Task: estimate the r²SCAN+rVV10 on r²SCAN geometries result for (010) cleavage of HfO2 (space group Pca2_1) (polar orthorhombic structure, axes b < c < a, with a stepped cut in a cell of 5.24 × 10.10 Å) (remark: not checked against measurements).
Answer: Griffith work of fracture after relaxation (both fracture surfaces together, lowest-energy structure identified by r2SCAN) 4.35 J/m2